Computed values

With r²SCAN+rVV10 shifted to the HSE06 gap, we obtain for triclinic SiH$_{2}$SeS (space group P1) a refractive index at long wavelengths of 2.12, an electronic permittivity of 4.49, a refractive index at 589 nm of 2.20, a birefringence at long wavelengths of 0.124, a birefringence at 589 nm of 0.161 and an onset of direct absorption at 1 per μm of 3.46 eV.
With r²SCAN+rVV10, we obtain for monoclinic Cs$_{6}$GaAs$_{3}$ (space group P2$_{1}$/m) a nearest neighbours (Ga–As) of 2.42 Å, a nearest neighbours (Cs–As) of 3.60 Å and a nearest neighbours (Cs–Cs) of 3.61 Å.
With r2SCAN, we obtain for monoclinic Ba$_{4}$GdTc$_{3}$O$_{12}$ (space group C2/m) a formation energy of -2.6 eV/atom.
With r2SCAN, we obtain for orthorhombic Li$_{2}$SiAs$_{2}$ (space group Ibam) a density of 3.18 g/cm³.